Task: estimate the r2SCAN result for Nb at the (21-31) twin boundary in hcp Ru (most stable site, one solute atom per 0.93 nm²).
Answer: solute-to-nearest-Ru distance for the Nb solute 2.51 Å, Q_Bader(Nb solute) 1.33 e and atomic volume of the Nb solute (Voronoi) 16.5 Å^3